DFT results

junction between Ge and Al$_{0.4375}$Ga$_{0.5625}$As (substrate: GaAs(110)); HSE06 with spin–orbit coupling (remark: this method failed a lab check: barrier for electrons); CBO (Al$_{0.4375}$Ga$_{0.5625}$As relative to Ge): 0.334 eV
junction between GaAs$_{0.125}$Sb$_{0.875}$ and In$_{0.0625}$Ga$_{0.9375}$Sb (substrate: In$_{0.0625}$Ga$_{0.9375}$Sb(001)); HSE06 with spin–orbit coupling; CBO (In$_{0.0625}$Ga$_{0.9375}$Sb relative to GaAs$_{0.125}$Sb$_{0.875}$): 0.0949 eV; VBO (GaAs$_{0.125}$Sb$_{0.875}$ relative to In$_{0.0625}$Ga$_{0.9375}$Sb): 0.00332 eV; calculated band gap of GaAs$_{0.125}$Sb$_{0.875}$: 0.380 eV; calculated band gap of In$_{0.0625}$Ga$_{0.9375}$Sb: 0.478 eV
junction between In$_{0.6875}$Ga$_{0.3125}$As and In$_{0.1875}$Al$_{0.8125}$As (substrate: In$_{0.5}$Al$_{0.5}$As(001)); HSE06 with spin–orbit coupling; CBO (In$_{0.1875}$Al$_{0.8125}$As relative to In$_{0.6875}$Ga$_{0.3125}$As): 0.881 eV; VBO (In$_{0.6875}$Ga$_{0.3125}$As relative to In$_{0.1875}$Al$_{0.8125}$As): 0.407 eV; calculated band gap of In$_{0.6875}$Ga$_{0.3125}$As: 0.479 eV; calculated band gap of In$_{0.1875}$Al$_{0.8125}$As: 1.77 eV
Si0.125Ge0.875/Si on Ge(110); HSE06 with spin–orbit coupling; CBO (Si relative to Si$_{0.125}$Ge$_{0.875}$): -0.412 eV; VBO (Si$_{0.125}$Ge$_{0.875}$ relative to Si): 0.490 eV; calculated band gap of Si$_{0.125}$Ge$_{0.875}$: 0.767 eV; calculated band gap of Si: 0.845 eV
junction between Hg$_{0.0625}$Mg$_{0.9375}$S and Zn$_{0.8125}$Cd$_{0.125}$Mg$_{0.0625}$S$_{0.375}$Se$_{0.4375}$Te$_{0.1875}$ (substrate: Zn$_{0.375}$Cd$_{0.625}$S(001)); HSE06 with spin–orbit coupling; CBO (Zn$_{0.8125}$Cd$_{0.125}$Mg$_{0.0625}$S$_{0.375}$Se$_{0.4375}$Te$_{0.1875}$ relative to Hg$_{0.0625}$Mg$_{0.9375}$S): -0.211 eV; VBO (Hg$_{0.0625}$Mg$_{0.9375}$S relative to Zn$_{0.8125}$Cd$_{0.125}$Mg$_{0.0625}$S$_{0.375}$Se$_{0.4375}$Te$_{0.1875}$): -1.57 eV; calculated band gap of Hg$_{0.0625}$Mg$_{0.9375}$S: 3.80 eV; calculated band gap of Zn$_{0.8125}$Cd$_{0.125}$Mg$_{0.0625}$S$_{0.375}$Se$_{0.4375}$Te$_{0.1875}$: 2.01 eV
junction between Al$_{0.4375}$Ga$_{0.5625}$N and Al$_{0.375}$Ga$_{0.625}$N (substrate: GaN(0001)); HSE06 with spin–orbit coupling; CBO (Al$_{0.375}$Ga$_{0.625}$N relative to Al$_{0.4375}$Ga$_{0.5625}$N): -0.0869 eV; calculated band gap of Al$_{0.4375}$Ga$_{0.5625}$N: 4.00 eV; calculated band gap of Al$_{0.375}$Ga$_{0.625}$N: 3.88 eV
junction between AlP and In$_{0.75}$Al$_{0.25}$P (substrate: GaAs(001)); HSE06 with spin–orbit coupling; CBO (In$_{0.75}$Al$_{0.25}$P relative to AlP): 0.475 eV; VBO (AlP relative to In$_{0.75}$Al$_{0.25}$P): -0.359 eV; calculated band gap of AlP: 1.89 eV; calculated band gap of In$_{0.75}$Al$_{0.25}$P: 2.00 eV
In0.0625Al0.9375Sb/InAs on InAs(110); HSE06 with spin–orbit coupling; CBO (InAs relative to In$_{0.0625}$Al$_{0.9375}$Sb): -1.29 eV; VBO (In$_{0.0625}$Al$_{0.9375}$Sb relative to InAs): 0.329 eV; calculated band gap of In$_{0.0625}$Al$_{0.9375}$Sb: 1.26 eV; calculated band gap of InAs: 0.300 eV
junction between In$_{0.75}$Ga$_{0.25}$P and In$_{0.875}$Al$_{0.125}$As$_{0.125}$P$_{0.875}$ (substrate: GaAs(001)); HSE06 with spin–orbit coupling; CBO (In$_{0.875}$Al$_{0.125}$As$_{0.125}$P$_{0.875}$ relative to In$_{0.75}$Ga$_{0.25}$P): 0.0154 eV; VBO (In$_{0.75}$Ga$_{0.25}$P relative to In$_{0.875}$Al$_{0.125}$As$_{0.125}$P$_{0.875}$): -0.0761 eV; calculated band gap of In$_{0.75}$Ga$_{0.25}$P: 1.61 eV; calculated band gap of In$_{0.875}$Al$_{0.125}$As$_{0.125}$P$_{0.875}$: 1.55 eV
junction between β-Al$_{0.75}$Ga$_{1.25}$O$_3$ and β-Al$_{0.5}$Ga$_{1.5}$O$_3$ (substrate: β-Ga$_2$O$_3$(010)); a dielectric-dependent hybrid with spin–orbit coupling; CBO (β-Al$_{0.5}$Ga$_{1.5}$O$_3$ relative to β-Al$_{0.75}$Ga$_{1.25}$O$_3$): -0.279 eV; calculated band gap of β-Al$_{0.75}$Ga$_{1.25}$O$_3$: 5.78 eV; calculated band gap of β-Al$_{0.5}$Ga$_{1.5}$O$_3$: 5.44 eV
junction between Ge and GaAs$_{0.625}$P$_{0.25}$Sb$_{0.125}$ (substrate: MgS(110)); HSE06 with spin–orbit coupling (remark: this method failed a lab check: barrier for electrons); CBO (GaAs$_{0.625}$P$_{0.25}$Sb$_{0.125}$ relative to Ge): 0.129 eV
junction between AlAs and In$_{0.8125}$Al$_{0.1875}$As (substrate: In$_{0.4375}$Ga$_{0.5625}$As(001)); HSE06 with spin–orbit coupling; CBO (In$_{0.8125}$Al$_{0.1875}$As relative to AlAs): -0.516 eV; VBO (AlAs relative to In$_{0.8125}$Al$_{0.1875}$As): -0.432 eV; calculated band gap of AlAs: 1.71 eV; calculated band gap of In$_{0.8125}$Al$_{0.1875}$As: 0.761 eV